Crystal & System & Functional & Remark & Relative polar displacement (film center/bulk, along P$_{bulk}$) [%] & Magnitude of the in-plane cation–anion polar displacement at the film center [angstrom] & Relative cation–anion displacement at the centre of the film (positive for cations shifted towards the positive surface) [angstrom] \\
\hline
isolated GaN(0001) slab of 6 cation planes built from the P6_3mc wurtzite phase & 2×2 cell, with 2 × (F⁻ added on the positive face and H⁺ added on the negative face) per 35 Å² cell & r2SCAN+rVV10 & not checked against measurements & 86 & 0.000 & 0.550 \\
a free-standing (0001) film of 6 cation layers cut from wurtzite (P63mc) ZnO & 2×2 cell, with 4 × (F⁻ added on the positive face and H⁺ added on the negative face) per 36 Å² cell & r2SCAN+rVV10 & not checked against measurements; the relaxation didn't fully converge; without spin, though a triplet is lower in r2SCAN+rVV10 & 106 & 0.001 & 0.662 \\